DFT results

According to PBEsol ΔSCF on r²SCAN+rVV10 geometries, a surface Co atom (bonded to 9 Co, and to 2 C of the adsorbate; 0.2 Å above the adsorbate-free surface's top heavy atom) beside the adsorbed product of the step ZnEt2 → ZnEt* + Et* on bare (0001)-oriented cobalt surface (adsorbed at an areal density of 1.19/nm²) (remark: its lab check passed, but had no case like this; its calibration, in a metal, may not carry over; the product may have lower forms; about the mean of a spin-split line) has a Co 2p3/2 binding energy (referenced to the Fermi level, calibrated to one measured line) of 778.23 eV.